Computed values

| crystal | space group | case | theory | remark | result | experimental value |
|---|---|---|---|---|---|---|
| Sr₂ScRuO₆ | R-3 | neutral vacant Sr site, 30-atom cell, from the pure elements | PBEsol | not the ground state; doubtful | formation energy 6.97 eV | - |
| Sc₄InC₂S | P-6m2 | neutral N interstitial, 32-atom cell | vdW-DF-C09 | - | density of states within about 0.4 eV of the Fermi level 0.333 states/eV per atom | - |
| AgCu2Al4 | I4mm | (100) surface, 4.1 Å film | HSE06 | doubtful: it includes the strain energy of another functional's geometry | surface energy 1.09 J/m² | - |
| BaZnIn₄ | Cmcm | (110) face, 9.0 Å film | HSE12s | doubtful: it includes the strain energy of another functional's geometry | surface energy 0.52 J/m² | - |
| D022 NbAl₃ | - | Rh dopant on an Al site (site 2 of 2), 1 in 27 | r²SCAN+SOC | - | substitution energy 0.23 eV | - |
| MoSi2-type Au₂Al | I4/mmm | (101) face, 15.6 Å film | HISS | - | calculated band gap 0.00 eV | bulk Au2Al (phase not stated): band gap = 0 eV (metallic, no gap) |
| Na₂Fe₂OSe₂ | I4/mmm | (100) face, 8.0 Å film | HSE12s | doubtful | electron affinity 2.63 eV | - |
| Hf₂TiS₄Se₂ | - | neutral Se-on-S antisite (next to 2 Hf and 1 Ti) in a sheet, 27-atom cell, from the pure elements | TPSS | doubtful: it includes the strain energy of another functional's geometry | formation energy 0.33 eV | - |
| cubic pyrochlore Ca₂Nb₂O₇ | - | Bi dopant on a Ca site, 1 in 8 | AM05 | - | calculated widest gap near the Fermi level 1.684 eV; calculated gap between filled and empty levels 0.000 eV | undoped Ca2Nb2O7 (phase not stated): band gap = 4.3 eV (powder) |
| Rh₂AsSb | P2₁/c | (001) face, 8.7 Å film | EV93 | - | density of states within about 0.2 eV of the Fermi level 0.664 states/eV per atom | - |
| La₂PdO₂ | I4/mmm | - | mBEEF | - | calculated smallest direct gap 0.566 eV | - |
| pyrite-type PbO₂ | Pa-3 | Ru dopant on a Pb site, 1 in 8 | r²SCAN+rVV10 | doubtful: the moment doesn't fit the electron count, so bands are partly filled on this k-mesh | net spin moment of the cell 2.469 μB; largest spin moment on one atom 1.531 μB | - |